{"formula": "V2Ba3O3S4", "sg": "P6_3, No. 173", "xc": "r²SCAN+rVV10", "shear modulus [GPa]": 21, "Young's modulus [GPa]": 56}